Crystal, Symmetry, Case, Functional, Remark, Substitution energy E_sub [eV]
SiGe, R3, "Al substituting for Ge (next to 2 Ge and 2 Si), 1 in 16", HSE06, doubtful: it includes the strain energy of another functional's geometry, 0.24